Calculated properties

DFT (PBEsol) run on ZrFeNiSi2 (I-4m2) finished: bulk modulus B = 194 GPa
DFT (PBEsol) run on MnFe3 (Pm-3m) (remark: doubtful) finished: bulk modulus B = 218 GPa
r2SCAN meta-GGA run on Y3AlC (Pm-3m) finished: bulk modulus B = 84 GPa
HSE06 hybrid DFT run on Pb3ZnS4 (P4/mmm) finished: bulk modulus B = 48 GPa
DFT (PBEsol) run on BaCaAg2As2 (P-3m1) finished: bulk modulus B = 56 GPa
DFT (PBEsol) run on LaPtGe3 (I4mm) finished: bulk modulus B = 107 GPa
SevenNet-0 (machine-learned potential) run on Co2Ge2STe3 (R3m) finished: bulk modulus B = 38 GPa
DFT (PBEsol) run on Al4GaN5 (R-3m) finished: bulk modulus B = 257 GPa
DFT (PBEsol) run on Ag2NaInI4 (P2/m) finished: bulk modulus B = 28 GPa
DFT (PBEsol) run on HfHgCu4 (F-43m) finished: bulk modulus B = 160 GPa
rVV10 run on Sb4Se3 (R-3m) finished: bulk modulus B = 39 GPa
rev-vdW-DF2 run on Au3VTe4 (P-43m) finished: bulk modulus B = 27 GPa
DFT (PBEsol) run on Hf3CuZn2 (P4/mmm) finished: bulk modulus B = 131 GPa
SevenNet-0 (machine-learned potential) run on CsGeF3 (R3c) finished: bulk modulus B = 12 GPa
DFT (PBEsol) run on ZrNbMo2N4 (Pmm2) finished: bulk modulus B = 337 GPa
DFT (PBEsol) run on NbCu2 (I4/mmm) finished: bulk modulus B = 175 GPa
MACE-MPA-0 (machine-learned potential) run on TaNb2V2Mo (Cmmm) finished: bulk modulus B = 198 GPa
PET-OMat-S+D3(BJ) (machine-learned potential) run on SrCa2Cd3Se6 (C2) finished: bulk modulus B = 56 GPa
r²SCAN+D3(BJ) run on Br4I3Cl (Imm2) (remark: doubtful: it relaxed to a cell whose proportions differ from the given one's by over 8%) finished: bulk modulus B = 10 GPa
HISS+SOC run on AgHg2GaS4 (I-42m) finished: bulk modulus B = 68 GPa
DFT-LDA run on La2PbSnO6 (R-3) finished: bulk modulus B = 101 GPa
PET-OMAD-S (machine-learned potential) run on L21 HfPd2Al finished: bulk modulus B = 158 GPa
SevenNet-0 (machine-learned potential) run on Sr3Ca3Pt3Ag2Au (C2) finished: bulk modulus B = 47 GPa
DFT (PBEsol) run on Sc2ZnGeO6 (R3) finished: bulk modulus B = 152 GPa
DFT (PBEsol) run on NbTiGe (P-62m) finished: bulk modulus B = 173 GPa
r2SCAN meta-GGA run on Zn2CdHg3O6 (P1) finished: bulk modulus B = 96 GPa
DFT (PBEsol) run on Bi2Ir (Fm-3m) finished: bulk modulus B = 113 GPa
GFN1-xTB (tight binding) run on InGaAl2P3Sb (Cm) finished: bulk modulus B = 68 GPa
N12 run on Na2CaMgAs2 (P-4m2) finished: bulk modulus B = 30 GPa
DFT (PBEsol) run on YAlSi2 (P-3m1) finished: bulk modulus B = 87 GPa
DFT (PBEsol) run on yttrium antimonide (P63/mmc) finished: bulk modulus B = 67 GPa [experimental value: YSb (NaCl type, Fm-3m): bulk modulus 66 GPa]
HSE06 hybrid DFT run on LaRh3Al2 (P6/mmm) finished: bulk modulus B = 149 GPa